[hybrid DFT (HSE06)] interstitial H near the interface of nitrided SiO2 on the polar faces of 4H-SiC, 4.7 Å into the 4H-SiC from interface 2, the C face, (000-1), of 4H-SiC against nitrided SiO2, bonded to 1 C at charge +1, bonded to 4 Si at charge -1 (remark: one site in one model; a metastable level; its depth differs with its charge; this method missed its lab check): transition level above valence band of 4H-SiC (0/-1) = 1.29 eV, transition level below conduction band of 4H-SiC (0/-1) = 1.85 eV, transition level above valence band of amorphous SiO2 (0/-1) = 3.61 eV, transition level below conduction band of amorphous SiO2 (0/-1) = 3.86 eV